At the G0W0 with the Wannier-Mott model (from r2SCAN) level, NaGaSeS (space group Cc) (remark: with the binding by the Wannier-Mott model) shows a computed Eg^opt (G0W0+BSE) of 3.79 eV.